Simulation summary

According to HSE06+D3(BJ), a neutral gallium self-interstitial (Ga_i) in ordered GaTe0.25Se0.75 [P21/m] (cell size N_atoms = 32) has a calculated largest energy gap near the Fermi level of 1.309 eV and a calculated electronic gap between occupied and empty levels of 0.000 eV. According to DFT (PBEsol), a (100)-oriented slab of MgY2S3 (thickness ≈ 8 Å, indexed as {110} in the underlying cubic cell, Sc substituted for the outermost Y) has a workfunction of 3.2 eV.